Relaxed structures from a DFT study of the reaction Al(C2H5)3* → Al(C2H5)2* + C2H5* on Al/Rh-terminated RhAl(110) precovered with 9.9 F per nm²

They can include metastable forms and reference structures, such as a clean host or a free molecule. Learned potentials proposed many of the starting structures, and made any amorphous part.

A slab (Al32F10Rh32), relaxed in rev-vdW-DF2 with the first 32 atoms held:
74
Lattice="10.3569 0 0 -3.4523 9.7646 0 0 0 27.5" pbc="T T F"
Rh 0.863 1.221 6
Al 3.452 1.221 6
Rh 6.042 1.221 6
Al 8.631 1.221 6
Al 0 3.662 6
Rh 2.589 3.662 6
Al 5.178 3.662 6
Rh 7.768 3.662 6
Rh -0.863 6.103 6
Al 1.726 6.103 6
Rh 4.315 6.103 6
Al 6.905 6.103 6
Al -1.726 8.544 6
Rh 0.863 8.544 6
Al 3.452 8.544 6
Rh 6.042 8.544 6
Al 0 0 8.114
Rh 2.589 0 8.114
Al 5.178 0 8.114
Rh 7.768 0 8.114
Rh -0.863 2.441 8.114
Al 1.726 2.441 8.114
Rh 4.315 2.441 8.114
Al 6.905 2.441 8.114
Al -1.726 4.882 8.114
Rh 0.863 4.882 8.114
Al 3.452 4.882 8.114
Rh 6.042 4.882 8.114
Rh -2.589 7.324 8.114
Al 0 7.324 8.114
Rh 2.589 7.324 8.114
Al 5.179 7.324 8.114
Rh 0.837 1.249 10.168
Al 3.455 1.233 10.211
Rh 6.021 1.205 10.194
Al 8.576 1.247 10.226
Al -0.015 3.667 10.242
Rh 2.583 3.665 10.208
Rh 7.767 3.678 10.196
Rh -0.876 6.122 10.197
Al 1.721 6.106 10.196
Rh 4.33 6.086 10.168
Al -1.714 8.542 10.199
Rh 6.047 8.528 10.165
Al 3.471 8.559 10.21
Al 5.198 3.641 10.257
Al 6.88 6.091 10.265
Rh 0.863 8.544 10.254
Rh 2.512 0.06 12.13
Rh 2.713 7.269 12.109
Rh 9.465 2.396 12.18
Rh 4.177 2.493 12.181
Rh 5.924 4.905 12.236
Rh 0.78 5.003 12.155
Rh 7.716 7.408 12.185
Rh 4.42 9.709 12.179
Al -3.437 9.76 12.318
Al 8.602 4.898 12.419
Al 1.691 2.466 12.518
Al 3.424 4.878 12.531
Al 1.786 9.724 12.502
Al 5.218 7.293 12.723
Al 0.043 7.369 12.68
F 5.364 1.253 13.665
F 1.129 8.482 13.761
F 2.49 4.73 13.984
F -1.142 7.205 13.961
F 8.048 2.016 14.082
F 0.932 2.345 14.054
F 6.017 3.957 14.336
F 8.522 4.598 14.252
F 5.101 7.546 14.391
Al 7.475 3.353 14.983
F 7.587 3.245 16.614
